| Crystal | Symmetry | System | Theory | Remark | Apparent charge-carrier density from the modulus of the mean Hall constant at 295 K [×10²² cm⁻³] | Hall mobility per nm of mean free path at 295 K [cm² V⁻¹ s⁻¹] |
|---|---|---|---|---|---|---|
| AlB2-type ScB2 | P6/mmm | r2SCAN structure | r²SCAN + Boltzmann transport with a constant mean free path | this method missed its lab check; the bands' parts of the mean Hall coefficient nearly cancel, so unequal scattering could change even its sign | 52.8 | 0.112 |
| AuTl2 | I4/mcm | r2SCAN structure | PBEsol + Boltzmann transport with a constant mean free path | the same calculation in r2SCAN missed its lab check | 2.42 | 1.53 |
| Lu6MoSb2 | P-62m | r2SCAN structure | LAK + Boltzmann transport with a constant mean free path | the same calculation in r2SCAN missed its lab check; without dispersion, so weakly bound layers or chains may lie too far apart; so anisotropic that a polycrystal's value can lie far from the mean | 0.189 | 3.06 |
| Sr2N | R-3m | r2SCAN structure | HSE06 + Boltzmann transport with a constant mean free path | the same calculation in r2SCAN missed its lab check; without dispersion, so weakly bound layers or chains may lie too far apart; so anisotropic that a polycrystal's value can lie far from the mean | 1.60 | 1.04 |